Calculated properties

DFT (r2SCAN) run on BaPdSn2 (space group Pnma) finished: near-Fermi-level density of states (DOS, window half-width ≈ 0.4 eV) = 0.394 states/eV per atom, ΔE (vs. Cmcm phase) = 118.5 meV per atom